We ran DFT (r2SCAN) on Ca2SeH2 (I4/mmm) (on the lattice of Sr2SeH2) and found that its calculated direct gap E_g,dir is 2.494 eV.